First-principles data

Q: What does r2SCAN give for Ca8In2SiN4 [Ibam]?
A: The electron density of states mass is 1.4 m_e, the effective density of conduction states at 300 K is 4e+19 per cm³, the distance to the next conduction band is 0.04 eV, the hole mass is 0.33 m_e, the hole density of states mass is 0.43 m_e and the effective density of valence states at 300 K is 7e+18 per cm³.